Simulation summary

crystal; symmetry; system; functional; mean Hubbard parameter U from r2SCAN linear-response calculations [eV]; mean extended Hubbard parameter V for metal–ligand pairs (r2SCAN, linear response) [eV]
BiCr3Se6; C2/m; element: Cr; r2SCAN+U+V; 5.71; 0.30